Calculated properties

Q: What does DFT-r2SCAN give for the recoil ejection of F from the surface of a-HfO2 with each replaced O exchanged for 2 F, 0.8 per nm², starting from the bare surface (1.19 nm² slab at 0 K, F launched along the outward normal from 0.57 Å below the top atom, 2 bonds to substrate Hf) (remark: not checked against measurements; a learned potential made the glass)?
A: The unrelaxed removal energy of neutral F (all atoms fixed) is 7.47 eV.